Computed values

At the DFT (PBEsol) level, Ag diffusion along the Σ9 (221)[1-10] symmetric tilt grain boundary in fcc Rh (remark: the same calculation in r2SCAN missed its lab check) shows an E_seg relative to the most stable bulk Rh site (negative = bound) of -0.33 eV.
At the CCSD(T) with measured sublimation enthalpies level, MoCl5 + 5/6 Al(CH3)3 → Mo + 5/6 AlCl3 + 5/2 CH3Cl (solid Mo, all other species gaseous) shows a heat of reaction at 298 K (ΔH) of -2.86 eV.
According to PBEsol on HSE06 geometries, a N-for-O substitution complexed with a Ga-for-Mg substitution in magnesium monoxide (charge +1, spin 1/2, about C2v symmetry, nucleus: O with 6 Mg at 2.08 to 2.11 Å, 3.04 Å from the atom with the most spin, mean of 4 alike) has a ¹⁷O Fermi contact term of 0.06 MHz, an anisotropic ¹⁷O hyperfine coupling constant b (A∥ = a + 2b) of -2.05 MHz, a nuclear quadrupole coupling constant of ¹⁷O of 0.17 MHz and a Voronoi atomic spin population ρ of 0.011 electrons.
At the binary-encounter-Bethe (BEB) theory on G0W0 levels//ωB97X-D3(BJ) level, gaseous IrCl4 (name: iridium tetrachloride) (remark: not checked against measurements) shows a total electron-impact ionization cross section Q_ion(100 eV) of 18.5 Å², a total electron-impact ionization cross section Q_ion(200 eV) of 14.5 Å², a total electron-impact ionization cross section Q_ion(500 eV) of 8.38 Å² and a total electron-impact ionization cross section Q_ion(1000 eV) of 5.05 Å².